DFT results

According to DFT (r2SCAN), the (010) face of Hf₃Ni₂Si₃ (Cmcm, #63) (treated as non-magnetic) has a γ_surf of 2.1 J/m². At the DFT (r2SCAN) level, the (10-10) face of α-IrSn₄ shows a γ_surf of 0.8 J/m². At the r2SCAN+rVV10 level, the (10-12) face of BiLiNi (P6₃/mmc, #194) (treated as non-magnetic) shows a γ_surf of 0.7 J/m². At the DFT (r2SCAN) level, the (110) face of AgCu₃Lu₄ (Im-3m, #229) shows a γ_surf of 1.3 J/m². According to r2SCAN+rVV10, the (010) face of Ca₂MgSe₂Te (Immm, #71) has a γ_surf of 0.6 J/m². At the r2SCAN+U level, the (311) face of nickel dioxide (Fd-3m, #227) (treated as non-magnetic) (remark: may be polar) shows a γ_surf of 2.0 J/m². At the DFT (LDA) level, the (102) surface of V2Re (I4/mmm) shows a γ_surf of 3.8 J/m². At the DFT (r2SCAN) level, the (130) face of N₅Nb₄ (I4/m, #87) shows a γ_surf of 1.4 J/m². According to r2SCAN+rVV10, the (100) face of CuSe₄Tl₂V (P2/c, #13) has a γ_surf of 0.2 J/m². According to DFT (r2SCAN), the (111) surface of ZrSn2 (Fddd) has a γ_surf of 1.1 J/m². At the DFT (r2SCAN) level, the (311) face of In₇Lu₆Pd₁₆ (Fm-3m, #225) shows a γ_surf of 1.3 J/m². According to DFT (r2SCAN), the (001) face of Al₂CuRu (P4/mmm, #123) has a γ_surf of 1.7 J/m². According to DFT (r2SCAN), the (101) face of BGa₄N₅ (P-4m2, #115) (remark: may be polar) has a γ_surf of 2.2 J/m². At the DFT (r2SCAN) level, the (010) face of zinc tin nitride (Pmc2₁, #26) shows a γ_surf of 1.0 J/m². At the r2SCAN+rVV10 level, the (0001) surface of Sc14Sn3N13 (R-3m) shows a γ_surf of 0.7 J/m². At the optB86b-vdW level, the (0001) surface of TaTeS (P-3m1) shows a γ_surf of 0.2 J/m².